DFT results

- intermetallic FePdSn4 in I422: SevenNet-0 (machine-learned potential) elastic stiffness coefficient c44 7.44 GPa, highest Γ-point phonon frequency of the simulation cell 155.9 cm^-1
- intermetallic ZrCuInBi in P4/nmm: PET-OMat-S (machine-learned potential) elastic stiffness coefficient c44 19.59 GPa, Hill-averaged Poisson ratio 0.354, isotropic aggregate VP 3.644 km s⁻¹, polycrystalline shear wave velocity 1.732 km s⁻¹, Debye temperature from elastic wave velocities 209.3 K
- MgZn2SiO5 in P4/nmm: SevenNet-l3i5 (machine-learned potential) elastic stiffness coefficient c44 57.73 GPa, highest Γ-point phonon frequency of the simulation cell 954.9 cm^-1, Hill-averaged Poisson ratio 0.343, isotropic aggregate VP 7.058 km s⁻¹, polycrystalline shear wave velocity 3.451 km s⁻¹, Debye temperature from elastic wave velocities 520.2 K
- BaSr2TiSn2O9 in P-3m1: rigid-ion Morse (force field) elastic stiffness coefficient c44 83.83 GPa, highest Γ-point phonon frequency of the simulation cell 820.3 cm^-1, Hill-averaged Poisson ratio 0.260, isotropic aggregate VP 6.694 km s⁻¹, polycrystalline shear wave velocity 3.814 km s⁻¹, Debye temperature from elastic wave velocities 534.2 K
- ordered Sc0.5Ga0.5N in P4/mmm: GGA-PBE elastic stiffness coefficient c44 147.2 GPa
- In2PAs in P-4m2: r²SCAN elastic stiffness coefficient c44 41.73 GPa, Hill-averaged Poisson ratio 0.285, isotropic aggregate VP 4.515 km s⁻¹, polycrystalline shear wave velocity 2.474 km s⁻¹, Debye temperature from elastic wave velocities 273.4 K
- sodium manganese tantalum oxide (Na2MnTa3O8) in R3m: PET-OMat-S (machine-learned potential) elastic stiffness coefficient c44 28.05 GPa, highest Γ-point phonon frequency of the simulation cell 656.8 cm^-1, Hill-averaged Poisson ratio 0.367, isotropic aggregate VP 4.737 km s⁻¹, polycrystalline shear wave velocity 2.171 km s⁻¹, Debye temperature from elastic wave velocities 309.7 K
- cobalt oxide (Co2O3) in R-3c: SevenNet-l3i5 (machine-learned potential) elastic stiffness coefficient c44 74.53 GPa, highest Γ-point phonon frequency of the simulation cell 511.2 cm^-1, Hill-averaged Poisson ratio 0.440, isotropic aggregate VP 9.182 km s⁻¹, polycrystalline shear wave velocity 3.006 km s⁻¹, Debye temperature from elastic wave velocities 487.5 K
- Cd3HgSeTe3 in R3m: PET-MAD-S 1.6 (machine-learned potential) elastic stiffness coefficient c44 10.39 GPa
- hafnium tantalum carbide (HfTa2C3) in P-3m1: PET-OMat-S (machine-learned potential) elastic stiffness coefficient c44 217.4 GPa, Hill-averaged Poisson ratio 0.228
- ordered Sn0.5Ge0.25Si0.25 in P3m1: PET-OMat-S (machine-learned potential) elastic stiffness coefficient c44 20.13 GPa
- molybdenum oxide (MoO3) in P6/mmm: PET-MAD-S 1.6 (machine-learned potential) elastic stiffness coefficient c44 60.73 GPa, Hill-averaged Poisson ratio 0.234, isotropic aggregate VP 8.704 km s⁻¹, polycrystalline shear wave velocity 5.131 km s⁻¹, Debye temperature from elastic wave velocities 688.1 K [observed: MoO3 (Pnma): Debye temperature = 340 K (calorimetric, specific heat)]
- intermetallic PtCuSn2 in P-3m1: PET-OMAD-S (machine-learned potential) elastic stiffness coefficient c44 47.81 GPa
- lithium manganese sulfide (LiMnS2) in R-3m: MACE-MPA-0 (machine-learned potential) (remark: not the ground state) elastic stiffness coefficient c44 26.24 GPa, Hill-averaged Poisson ratio 0.213, isotropic aggregate VP 4.856 km s⁻¹, polycrystalline shear wave velocity 2.931 km s⁻¹, Debye temperature from elastic wave velocities 383.2 K
- Al8AsP3Sb4 in R3m: MACE-MPA-0 (machine-learned potential) elastic stiffness coefficient c44 26.62 GPa, highest Γ-point phonon frequency of the simulation cell 397.2 cm^-1, Al2AsSb–Al2PSb mixing energy (R3m endmembers as reference) 0.271 meV/atom
- vanadium gallium oxide (VGaO3) in R-3: SevenNet-0 (machine-learned potential) elastic stiffness coefficient c44 45.60 GPa, highest Γ-point phonon frequency of the simulation cell 596.0 cm^-1, Hill-averaged Poisson ratio 0.389, isotropic aggregate VP 6.871 km s⁻¹, polycrystalline shear wave velocity 2.931 km s⁻¹, Debye temperature from elastic wave velocities 452.0 K
- InGa5P5As in P3m1: SevenNet-0+D3(BJ) (machine-learned potential) elastic stiffness coefficient c44 22.09 GPa
- Hg2Zn2S3Se in P3m1: Stillinger-Weber (force field) elastic stiffness coefficient c44 27.07 GPa, Hill-averaged Poisson ratio 0.329, isotropic aggregate VP 4.258 km s⁻¹, polycrystalline shear wave velocity 2.151 km s⁻¹, Debye temperature from elastic wave velocities 251.5 K
- intermetallic Fe2CoPd in P4/mmm: SevenNet-l3i5 (machine-learned potential) (remark: doubtful: it relaxed to a cell whose proportions differ from the given one's by over 8%) elastic stiffness coefficient c44 97.98 GPa
- MgSbSe3 in R-3: PET-MAD-S 1.6+D3(BJ) (machine-learned potential) elastic stiffness coefficient c44 14.13 GPa, Hill-averaged Poisson ratio 0.240
- ordered CuS0.5Se0.5 in P3m1: PET-MAD-S 1.6 (machine-learned potential) elastic stiffness coefficient c44 14.23 GPa
- molybdenum boride (MoB2) in P6_3/mmc: PET-OMAD-S (machine-learned potential) elastic stiffness coefficient c44 207.3 GPa, Hill-averaged Poisson ratio 0.204, isotropic aggregate VP 8.783 km s⁻¹, polycrystalline shear wave velocity 5.355 km s⁻¹, Debye temperature from elastic wave velocities 836.9 K [observed: MoB2 (phase not stated): Debye temperature = 534 K (calorimetric, low temperature, acoustic modes only convention, low-temperature heat capacity)]
- intermetallic AgCuIn4 in I422: PET-OMAD-S (machine-learned potential) elastic stiffness coefficient c44 11.88 GPa, Hill-averaged Poisson ratio 0.383, isotropic aggregate VP 3.214 km s⁻¹, polycrystalline shear wave velocity 1.400 km s⁻¹, Debye temperature from elastic wave velocities 172.0 K
- Na3PSe4 in P-42_1c: PET-OMAD-S (machine-learned potential) elastic stiffness coefficient c44 9.00 GPa
- intermetallic CoAgAl2 in P4/mmm: MACE-MPA-0 (machine-learned potential) elastic stiffness coefficient c44 62.72 GPa
- Ga3Al2PAs4 in R3m: SevenNet-l3i5 (machine-learned potential) elastic stiffness coefficient c44 28.12 GPa, Hill-averaged Poisson ratio 0.290, theoretical Vickers hardness (Hv, empirical model) 4.819 GPa
- barium strontium zinc arsenide (BaSrZnAs2) in P3m1: PET-OMat-S (machine-learned potential) elastic stiffness coefficient c44 23.68 GPa
- kesterite Ag2ZnSiSe4: MACE-MPA-0 (machine-learned potential) elastic stiffness coefficient c44 14.54 GPa, Hill-averaged Poisson ratio 0.374, isotropic aggregate VP 3.595 km s⁻¹, polycrystalline shear wave velocity 1.614 km s⁻¹, Debye temperature from elastic wave velocities 185.6 K
- Al4N3P in P3m1: PET-MAD-S 1.6 (machine-learned potential) elastic stiffness coefficient c44 78.10 GPa
- hafnium zirconium tungsten nitride (HfZr2W3N6) in P-6: PET-OMat-S (machine-learned potential) elastic stiffness coefficient c44 155.2 GPa, highest Γ-point phonon frequency of the simulation cell 652.2 cm^-1, HfWN2–ZrWN2 mixing energy (P-6 endmembers as reference) 8.275 meV/atom, Hill-averaged Poisson ratio 0.277, isotropic aggregate VP 6.369 km s⁻¹, polycrystalline shear wave velocity 3.537 km s⁻¹
- Ti3Pt2NiGe3 in I-4m2: MACE-MPA-0 (machine-learned potential) elastic stiffness coefficient c44 68.20 GPa, Hill-averaged Poisson ratio 0.341, isotropic aggregate VP 5.053 km s⁻¹, polycrystalline shear wave velocity 2.480 km s⁻¹, Debye temperature from elastic wave velocities 321.5 K
- BaPbMoWO8 in I-4: PET-OMAD-S (machine-learned potential) elastic stiffness coefficient c44 23.31 GPa, highest Γ-point phonon frequency of the simulation cell 902.8 cm^-1, Pb2MoWO8–Ba2MoWO8 mixing energy (I-4 endmembers as reference) 5.963 meV/atom, Hill-averaged Poisson ratio 0.351, isotropic aggregate VP 3.743 km s⁻¹, polycrystalline shear wave velocity 1.791 km s⁻¹